DFT results

ωB97X-D3(BJ) run on gas-phase ligand-exchange reaction AlH(CH₃)₂ + SiH₂Cl₂ → AlH₂(CH₃) + SiHCl₂CH₃ finished: length of the first reactant's aluminum–carbon bond undergoing reaction = 1.95 Å, BO_Mayer(Al–C) of the reacting bond in reactant 1 = 1.06, Al Hirshfeld charge (first reactant) = 0.55 e, r(Si-H) for the reacting bond of reactant 2 = 1.47 Å, Si–H Mayer bond order in the second reactant (reacting bond) = 0.94, Hirshfeld charge at the Si center of the second reactant = 0.35 e